Calculated properties

BaGd2CuO5 [Pnma] was studied in r²SCAN+rVV10 (remark: in its own antiferromagnetic order), where its net spin moment equals 0.00 Bohr magnetons per atom.